Calculations on a Pt_i^{0} center in ScPt2Sn (P63/mmc) (32-atom cell, from the pure elements) with PBEsol yield a formation energy E_f of -0.18 eV.

With r2SCAN+SOC, we obtain for Hf2Ag5Au3 (Amm2) a computed bandgap energy of 0.00 eV.

With PET-OMat-S (machine-learned potential), we obtain for a V_Ge^{0} center (site 9 of 10) in SnGe10Si (P3m1) (48-atom cell, from the pure elements) a formation energy E_f of 2.26 eV.

Calculations on Mn substituting for Zr in Co2ZrSi2 (I4/mmm) (1 in 5) with LDA yield a density of states N(E) averaged over approximately E_F ± 0.4 eV of 0.596 states/eV per atom, a spin polarization near E_F of -2.53 %, a total spin magnetic moment of the cell of 3.92 μ_B and a largest on-site spin moment of 3.707 μ_B.

With r2SCAN+SOC, we obtain for ZrRuSi (Cc) a density of states N(E) averaged over approximately E_F ± 0.4 eV of 0.379 states/eV per atom.

With HSE06, we obtain for Mo8Rh4Al3Ni (I4/mmm) a density of states N(E) averaged over approximately E_F ± 0.4 eV of 0.422 states/eV per atom.

Calculations on CsKTl2Se4 (I422) with PBEsol yield a ΔE_f of -0.63 eV per atom.

With r2SCAN, we obtain for a (110)-oriented CaInClBr2 surface (Cmcm) (12.2 Å film) a surface energy γ of 0.27 J/m2.

Calculations on CeAu4ZnGa (I-4m2) with LDA yield a density of states N(E) averaged over approximately E_F ± 0.4 eV of 1.589 states/eV per atom, a spin polarization near E_F of 34.21 % and a largest on-site spin moment of 0.448 μ_B.

With HSE12s, we obtain for a (11-20)-oriented MgSc4PdCu2 surface (R-3m) (9.3 Å film) an E_vac − E_F of 3.67 eV.

With r2SCAN, we obtain for a (101)-oriented WPt3Cu2 surface (P4/mmm) (8.0 Å film) a density of states N(E) averaged over approximately E_F ± 0.2 eV of 0.632 states/eV per atom.

Calculations on a neutral Ge-on-Si antisite (site 4 of 5) in GeSi2 (P-4m2) (48-atom cell, Si-rich) with PBEsol yield a formation energy E_f of -0.02 eV.